Calculated properties

DD-RSH-CAM gives interstitial Ta in HfZrO4 (P-1) (an ordered alloy) (remark: a lower state may be missing; spin-orbit coupling matters here, and is left out; less sure for a partly filled d or f shell; this method missed its lab check) a (+3/+4) thermodynamic transition level above the valence band edge of 3.77 eV, a (+3/+4) thermodynamic transition level below the conduction band edge of 2.74 eV, a (+2/+3) thermodynamic transition level above the valence band edge of 4.02 eV, a (+2/+3) thermodynamic transition level below the conduction band edge of 2.49 eV, a (+1/+2) thermodynamic transition level above the valence band edge of 4.80 eV and a (+1/+2) thermodynamic transition level below the conduction band edge of 1.72 eV.
r²SCAN predicts that Cr_Si in alpha-quartz SiO2 (P3_221) (ground-state configuration in each charge state) (remark: not checked against measurements) has a (0/+1) thermodynamic transition level above the valence band edge of 1.24 eV, a pressure coefficient of the energy separation from the VBM up to the (+1/0) level of 39 meV/GPa and a pressure coefficient of the depth of the (+1/0) charge transition level below the conduction band edge of 54 meV/GPa.
HSE gives Sn_Hf in monoclinic HfO2 (μ_tot(q = -1) = 1 μB, μ_tot(q = -2) = 0 μB) (remark: one charge is never the lowest (negative U)) a (-2/-1) thermodynamic transition level above the valence band edge of 4.34 eV and a (-2/-1) thermodynamic transition level below the conduction band edge of 1.38 eV.
HSE06 on r2SCAN geometries gives a single Ga atom inserted into an amorphous SiCN:H network with 21 at.% H (cell average, taking the minimum-energy configuration from each cell) (remark: not checked against measurements; the glass is a bond-switching model; the guest binds to a flaw of the glass in some cells) a (+1/+3) thermodynamic transition level above the valence band edge of 0.82 eV and a (0/+1) thermodynamic transition level above the valence band edge of 2.14 eV.
DD-RSH-CAM predicts that Ca on Ga's site in β-Ga2O3 (C2/m) (on the 4i site with 6 O neighbours at a mean 2.00 Å) (remark: a lower state may be missing; the carriers may be the host's own; a charge may not be stable; the host's gap may be too wide; this method missed its lab check) has a (0/+1) thermodynamic transition level above the valence band edge of 1.34 eV and a (0/+1) thermodynamic transition level below the conduction band edge of 4.40 eV.
HSE06 + a hydrogenic model with r2SCAN's band mass gives Zr on Sr's site in cubic SrTiO3 (Pm-3m) (remark: less sure for a partly filled d or f shell; the host's gap is unsure) a (+1/+2) thermodynamic transition level above the valence band edge of 3.33 eV, a (+1/+2) thermodynamic transition level below the conduction band edge of 0.00 eV, a (0/+1) thermodynamic transition level above the valence band edge of 3.33 eV and a (0/+1) thermodynamic transition level below the conduction band edge of 0.00 eV.
r2SCAN+rVV10 gives CN on Te's site in free-standing monolayer 2H-MoTe2 (remark: such values missed their lab check) a (0/+1) thermodynamic transition level above the valence band edge of 0.68 eV, a (0/+1) thermodynamic transition level below the conduction band edge of 0.49 eV, a Fermi-level position of the +1/0 charge-state transition, with the vacuum level as zero of -4.40 eV, a (-1/0) thermodynamic transition level above the valence band edge of 1.13 eV, a (-1/0) thermodynamic transition level below the conduction band edge of 0.04 eV and a Fermi-level position of the 0/-1 charge-state transition, with the vacuum level as zero of -3.94 eV.
rev-vdW-DF2 predicts that substitutional I on the P site in freestanding single-layer black phosphorus (remark: such values missed their lab check) has a (-1/0) thermodynamic transition level above the valence band edge of 1.12 eV, a (-1/0) thermodynamic transition level below the conduction band edge of -0.33 eV and a Fermi-level position of the 0/-1 charge-state transition, with the vacuum level as zero of -4.04 eV.
r²SCAN gives Ni_Si in Si (ground-state configuration in each charge state) (remark: the spin is unsure; one charge would lose its carrier to a band) a (-2/-1) thermodynamic transition level above the valence band edge of 0.88 eV, a pressure coefficient of the energy separation from the VBM up to the (-1/-2) level of 6 meV/GPa and a pressure coefficient of the depth of the (-1/-2) charge transition level below the conduction band edge of -24 meV/GPa. Measurements on Si (Fd-3m) find a defect level above the valence band of 0.76 eV (for Ni, acceptor, second of two levels).
HSE06 + a hydrogenic model with r2SCAN's band mass gives Au_C in zinc-blende SiC (remark: spin-orbit coupling matters here, and is left out; less sure for a partly filled d or f shell) a (0/+1) thermodynamic transition level above the valence band edge of 2.19 eV and a (0/+1) thermodynamic transition level below the conduction band edge of 0.04 eV.
DD-r2SCAN predicts that vanadium on the silicon site in β-Si3N4 (μ_tot(q = +1) = 0 μB, μ_tot(q = 0) = 1 μB) has a (0/+1) thermodynamic transition level above the valence band edge of 1.44 eV and a (0/+1) thermodynamic transition level below the conduction band edge of 5.51 eV.
G₀W₀@r2SCAN + r2SCAN relaxation energies gives Ba_Ga in GaN (remark: the host's gap may be too narrow; not converged with the cell's size; not checked against measurements) a (-1/0) thermodynamic transition level above the valence band edge of 1.13 eV.
G₀W₀@r2SCAN + r2SCAN relaxation energies predicts that Ag_Si in Si2ON2 (Cmc2_1) (remark: less sure for a partly filled d or f shell; the host's gap may be too narrow; not converged with the cell's size; not checked against measurements) has a (-2/-1) thermodynamic transition level above the valence band edge of 3.27 eV.
DD-RSH-CAM predicts that In on Ti's site in tetragonal PbTiO3 (P4mm) (remark: this method missed its lab check) has a (-1/0) thermodynamic transition level above the valence band edge of 0.46 eV and a (-1/0) thermodynamic transition level below the conduction band edge of 3.42 eV.
r²SCAN gives a nearest-neighbor H_i–V_Ge pair in alpha-quartz GeO2 (P3_121) (ground-state configuration in each charge state) (remark: not checked against measurements) a (-1/0) thermodynamic transition level above the valence band edge of 2.08 eV, a pressure coefficient of the energy separation from the VBM up to the (0/-1) level of -21 meV/GPa and a pressure coefficient of the depth of the (0/-1) charge transition level below the conduction band edge of 63 meV/GPa.
HSE gives one Cl adatom on unsupported pentagonal single-layer PdS2 (remark: such values missed their lab check) a (0/+1) thermodynamic transition level above the valence band edge of 0.37 eV, a (0/+1) thermodynamic transition level below the conduction band edge of 1.81 eV, a Fermi-level position of the +1/0 charge-state transition, with the vacuum level as zero of -5.83 eV, a (-1/0) thermodynamic transition level above the valence band edge of 1.71 eV, a (-1/0) thermodynamic transition level below the conduction band edge of 0.48 eV and a Fermi-level position of the 0/-1 charge-state transition, with the vacuum level as zero of -4.50 eV.
r2SCAN with HSE06 band edges gives Zn_Y in cubic Y2O3 (Ia-3) (24d site, 6-fold O coordination, mean distance 2.28 Å) (remark: the carriers may be the host's own; a charge may not be stable; the host's gap may be too narrow; the carriers probably lie mostly on the host's atoms; this method missed its lab check) a (-3/-1) thermodynamic transition level above the valence band edge of 5.34 eV and a (-3/-1) thermodynamic transition level below the conduction band edge of 0.31 eV.
r2SCAN with HSE06 band edges predicts that F_i in rutile TiO2 (remark: a lower state may be missing; the guest may have taken a host atom's site; the host's gap is unsure; the carriers probably lie mostly on the host's atoms) has a (-1/+1) thermodynamic transition level above the valence band edge of 1.78 eV and a (-1/+1) thermodynamic transition level below the conduction band edge of 1.60 eV.
r2SCAN+rVV10 gives a vacancy of S beside a vacancy of S in the same plane in free-standing monolayer 1T-SnS2 (remark: the same atoms are lower as another defect; such values missed their lab check) a (0/+1) thermodynamic transition level above the valence band edge of 1.22 eV, a (0/+1) thermodynamic transition level below the conduction band edge of 0.73 eV, a Fermi-level position of the +1/0 charge-state transition, with the vacuum level as zero of -5.89 eV, a (-1/0) thermodynamic transition level above the valence band edge of 2.11 eV, a (-1/0) thermodynamic transition level below the conduction band edge of -0.16 eV and a Fermi-level position of the 0/-1 charge-state transition, with the vacuum level as zero of -5.00 eV.
r2SCAN+rVV10 with HSE06 band edges predicts that interstitial Fe in zinc-blende InSb (F-43m) (remark: an unsure finite-size correction; a lower state may be missing; spin-orbit coupling matters here, and is left out; less sure for a partly filled d or f shell; a charge may not be stable; this method missed its lab check) has a (+1/+2) thermodynamic transition level above the valence band edge of 0.03 eV and a (+1/+2) thermodynamic transition level below the conduction band edge of 0.33 eV.
r²SCAN gives a nearest-neighbor O_As–C_As pair in AlAs (ground-state configuration in each charge state) (remark: the pair may not be bound; not checked against measurements) a (-2/0) thermodynamic transition level above the valence band edge of 1.59 eV, a pressure coefficient of the energy separation from the VBM up to the (0/-2) level of -11 meV/GPa and a pressure coefficient of the depth of the (0/-2) charge transition level below the conduction band edge of -8 meV/GPa.
HSE predicts that Mo_Hf in HfSiO4 (I4_1/amd) (remark: less sure for a partly filled d or f shell; the carriers may be the host's own; a charge may not be stable; the host's gap may be too narrow) has a (-4/-1) thermodynamic transition level above the valence band edge of 6.70 eV and a (-4/-1) thermodynamic transition level below the conduction band edge of 0.52 eV.
HSE06 on r2SCAN geometries gives an extra Ca atom in amorphous SiBCN with 8% H (mean over cells' lowest sites) (remark: not checked against measurements; the glass is a bond-switching model; the guest binds to a flaw of the glass in some cells; a charge between them is left out, as it didn't stay on the guest) a (0/+2) thermodynamic transition level above the valence band edge of 0.95 eV.
r²SCAN gives Ta on Ge's site in diamond-cubic Ge (Fd-3m) (net spin 1 μB at charge 0 and 2 μB at charge -1) (remark: this method missed its lab check) a (-1/0) thermodynamic transition level above the valence band edge of 0.14 eV and a (-1/0) thermodynamic transition level below the conduction band edge of 0.31 eV.